Computed values

CH<sub>3</sub>NH* → CH<sub>3</sub>* + NH* on Si-terminated Mo<sub>3</sub>Si(110) / optB88-vdW//rev-vdW-DF2 (remark: not checked against measurements) / reaction energy relative to isolated adsorbed species, without coadsorbate interactions -0.22 eV
cleavage of a bond to H in SiHN(C(CH<sub>3</sub>)(NCH<sub>3</sub>))(CH<sub>3</sub>)* forming SiN(C(CH<sub>3</sub>)(NCH<sub>3</sub>))(CH<sub>3</sub>)* and H* on ruthenium (0001) / r²SCAN+rVV10//rev-vdW-DF2 (remark: not checked against measurements) / reaction energy relative to isolated adsorbed species, without coadsorbate interactions -0.19 eV
surface reaction N<sub>2</sub>H<sub>4</sub>(ads) + F(ads) → NH<sub>2</sub>NH(ads) + HF(ads) on Rh(111) / r²SCAN+rVV10//rev-vdW-DF2 (remark: not checked against measurements; the slab's lower magnetic state isn't used) / reaction energy relative to isolated adsorbed species, without coadsorbate interactions -0.04 eV
reaction Ru(Cp)* + H* → Ru* + CpH* on Ru/Si-terminated CsCl-type RuSi(110) / optB88-vdW//rev-vdW-DF2 (remark: this method puts whole depositions too far uphill) / reaction energy relative to isolated adsorbed species, without coadsorbate interactions 1.34 eV
the reaction HCOOH* + I* → HCOO* + HI* on Mo(321) / optB88-vdW//rev-vdW-DF2 (remark: not checked against measurements) / reaction energy relative to isolated adsorbed species, without coadsorbate interactions 0.99 eV
NH<sub>2</sub>/NH-terminated amorphous Si<sub>3</sub>N<sub>4</sub> (4.3 NH<sub>2</sub>/nm², 4.3 NH/nm²), reaction N-H* + Si2H6 → N-SiH2(SiH3)* + H2, 1.16 nm² supercell / rev-vdW-DF2//r²SCAN+rVV10 (remark: not checked against measurements; its edge-sharing tetrahedra may be unusually reactive; one patch of a glass that a learned potential made; the slab has a lower form) / ΔE<sub>r</sub> for forming the adsorbed products from the non-interacting reactants -0.67 eV / reaction energy between isolated reactants and isolated products -0.61 eV / reaction energy for desorption of the gaseous product 0.06 eV
the reaction CH3CHCHC(CH3)O* → CH3CCHC(CH3)O* + H* on Si-terminated CoSi2(111) / RPBE//rev-vdW-DF2 (remark: not checked against measurements) / reaction energy relative to isolated adsorbed species, without coadsorbate interactions 0.21 eV
amorphous SiO<sub>2</sub> surface bearing 4.1 OH groups per nm², reaction O-H* + SiMe3(NHSiMe3) → O-SiMe3* + SiMe3(NH2) (SiMe3(NHSiMe3) = hexamethyldisilazane), 1.45 nm² supercell / ωB97M-V//r²SCAN+rVV10 (remark: not checked against measurements; one patch of a glass that a learned potential made; the reference surface relaxed to a lower form; the slab has a lower form) / ΔE<sub>r</sub> for forming the adsorbed products from the non-interacting reactants -1.49 eV / reaction energy between isolated reactants and isolated products -0.78 eV / reaction energy for desorption of the gaseous product 0.72 eV
reaction Ni(iPr-amd)* + H* → Ni* + HiPr-amd* on Al/Ni-terminated NiAl(110), HiPr-amd: N,N'-diisopropylacetamidine, iPr-amd: N,N'-diisopropylacetamidinate / r²SCAN+rVV10//rev-vdW-DF2 (remark: this method puts whole depositions too far uphill) / reaction energy relative to isolated adsorbed species, without coadsorbate interactions 0.72 eV
Al(CH<sub>3</sub>CH(CH<sub>2</sub>)CH<sub>3</sub>)2 → Al(CH<sub>3</sub>CH(CH<sub>2</sub>)CH<sub>3</sub>) + CH<sub>3</sub>CH(CH<sub>2</sub>)CH<sub>3</sub> (all species adsorbed, IrAl(110), Al/Ir termination) / rev-vdW-DF2 (remark: this method puts whole depositions too far uphill) / reaction energy relative to isolated adsorbed species, without coadsorbate interactions -0.29 eV
amorphous Ta<sub>2</sub>O<sub>5</sub> surface bearing 4.7 OH groups per nm², reaction [C4H9S]* + MoCl5 → Cl* + [C4H9S]MoCl4 at a full inhibitor layer of butanethiol (bound by BuSH + OH* → C4H9S* + H2O; 3.1 per nm²), 1.27 nm² supercell / rev-vdW-DF2//r²SCAN+rVV10 (remark: not checked against measurements; in the adsorbed product the ligand only bridges to the surface; one patch of a glass that a learned potential made; other bonds change too; the slab has a lower form) / ΔE<sub>r</sub> for forming the adsorbed products from the non-interacting reactants -1.10 eV
Sc(C<sub>2</sub>H<sub>4</sub>)Br<sub>2</sub>(a) → ScBr<sub>2</sub>(a) + C<sub>2</sub>H<sub>4</sub>(a), Al<sub>3</sub>Sc(111), Al/Sc termination / RPBE//rev-vdW-DF2 (remark: this method puts whole depositions too far uphill) / reaction energy relative to isolated adsorbed species, without coadsorbate interactions 0.01 eV
bare Si(001)-2×1 surface, reaction In (second layer) + Si (top layer) → In (top layer) + Si (second layer) (direct exchange between the top two layers; the two bonded atoms swap places directly, with no adatom or vacancy to help), 2.36 nm² surface cell / RPBE//r²SCAN+rVV10 (remark: not checked against measurements; the surface rearranged as it relaxed) / reaction energy (ΔE<sub>rxn</sub>) -0.66 eV
formation of cyclo[CCH<sub>2</sub>CH<sub>2</sub>CCHCH<sub>2</sub>CH<sub>2</sub>CH]* and H* from cyclo[CCH<sub>2</sub>CH<sub>2</sub>CHCHCH<sub>2</sub>CH<sub>2</sub>CH]* on the Ir(211) facet / rev-vdW-DF2 (remark: not checked against measurements) / reaction energy relative to isolated adsorbed species, without coadsorbate interactions -0.38 eV
CH<sub>3</sub>CH(CH<sub>2</sub>)NC(CH<sub>3</sub>)NCH(CH<sub>3</sub>)CH<sub>3</sub>(ads) → CH<sub>3</sub>CH(CH)NC(CH<sub>3</sub>)NCH(CH<sub>3</sub>)CH<sub>3</sub>(ads) + H(ads) on the Co(0001) surface / rev-vdW-DF2 (remark: not checked against measurements) / reaction energy relative to isolated adsorbed species, without coadsorbate interactions -0.08 eV
the reaction Ta(NH3)Cl2* → Ta(HCl)(NH2)Cl* on N-terminated ε-TaN(10-11) / r²SCAN+rVV10//rev-vdW-DF2 (remark: this method puts whole depositions too far uphill) / reaction energy relative to isolated adsorbed species, without coadsorbate interactions 1.34 eV
Al(CH<sub>3</sub>)ClF(a) → AlClF(a) + CH<sub>3</sub>(a), RhAl(110), Al/Rh termination / optB88-vdW//rev-vdW-DF2 (remark: this method puts whole depositions too far uphill) / reaction energy relative to isolated adsorbed species, without coadsorbate interactions 0.18 eV
cleavage of hydrogen from surface-bound AlHF, with AlF and H both staying adsorbed, on Al<sub>3</sub>Ti(110) terminated by aluminum / r²SCAN+rVV10//rev-vdW-DF2 (remark: this method puts whole depositions too far uphill) / reaction energy relative to isolated adsorbed species, without coadsorbate interactions 0.15 eV
CHOH* → CH* + OH* on Si-terminated NbSi<sub>2</sub>(10-12) / rev-vdW-DF2 (remark: not checked against measurements; the surface itself rearranges) / reaction energy relative to isolated adsorbed species, without coadsorbate interactions -1.91 eV
SiH<sub>2</sub>CH<sub>3</sub>(a) → CH<sub>3</sub>(a) + SiH<sub>2</sub>(a) at the Si-terminated MoSi<sub>2</sub>(112) surface, tetragonal polymorph / r²SCAN+rVV10//rev-vdW-DF2 (remark: not checked against measurements) / reaction energy relative to isolated adsorbed species, without coadsorbate interactions -0.47 eV
a-Al<sub>3</sub>O<sub>3</sub>N, reaction Al-N + H2O → Al-OH + H-N of one molecule with one Al-N bond, local environment of one typical 1.78 Å bond: 2 O and 2 N around the attacked Al, 4 Al around the leaving N, whose remaining bonds make 94°, 110° and 116° with that bond / r²SCAN+rVV10 (remark: this method missed its lab check on reaction energies; a learned potential made the glass; other bonds change too; the search is unsure in glasses with a metal; the attacked bond doesn't fully break) / reaction energy ΔE referenced to the isolated molecule and the bare glass, negative if favorable 0.63 eV
organosilicate glass (SiCOH) with two methyl groups to three Si (modelled as Si27C18O45H54), reaction Si-O + NH3 → Si-NH2 + H-O of one molecule with one Si-O bond, lowest found in a search over such bonds / r²SCAN on r²SCAN+rVV10 geometries (remark: the same calculation in r2SCAN+rVV10 missed its lab check on reaction energies; the glass is a bond-switching model) / reaction energy ΔE referenced to the isolated molecule and the bare glass, negative if favorable 0.26 eV
(111) surface of silicon with one H atop every top-layer Si atom, etch step (*Si)2SiF2 + H2O2(g) → (*Si)SiF2(OH) + *Si(OH) (H2O2 breaking the Si-Si back bond; once the site has reacted with 1 HF), 1.15 nm² surface cell / ωB97M-V//r²SCAN+rVV10 (remark: not checked against measurements) / energy change from the separated reactants to the product -4.93 eV
surface reaction AlH(CH<sub>3</sub>)<sub>2</sub>Br(a) → AlH(CH<sub>3</sub>)Br(a) + CH<sub>3</sub>(a) over Al-terminated TiAl(110) (γ phase) / rev-vdW-DF2 (remark: this method puts whole depositions too far uphill; a bond is so stretched that an adsorbate may be little more than its pieces) / reaction energy relative to isolated adsorbed species, without coadsorbate interactions 0.02 eV